SrPt2Ag3 (P6/mmm) by r2SCAN (remark: without LO-TO splitting) → highest phonon wavenumber at q = 0 (without LO–TO splitting) 225 cm^-1
Ta4CN3 (P2/m) by MACE-MPA-0 (machine-learned potential) → bulk modulus 319 GPa
WZ indium monophosphide, +1.5% uniaxial strain along [1-100] by GFN1-xTB (tight binding) → strain energy 1.321 meV/atom, uniaxial stress (+ tensile, − compressive) 1.086 GPa
CuPt-ordered InAlP2 (R3m), at 4 GPa by PBEsol on HSE06 bands+SOC (remark: doubtful) → μ_h along c at 300 K 70.79 cm² V⁻¹ s⁻¹
Hf2CS MAX phase (P6_3/mmc) by HISS → computed band-gap energy 0.0 eV
In2Al3As3Sb2 (Imm2) by PBEsol → enthalpy of formation -0.2 eV per atom
NbW2Ir3 (P4/mmm) by PET-OMat-S (machine-learned potential) → lowest zone-center optical phonon frequency (negative if imaginary) 72.34 cm^-1
ordered Sc0.25In0.5Ga0.25N (C2/m), +3% biaxial strain in the (010) plane, other dimensions held by r2SCAN (remark: without LO-TO splitting) → highest phonon wavenumber at q = 0 (without LO–TO splitting) 574 cm^-1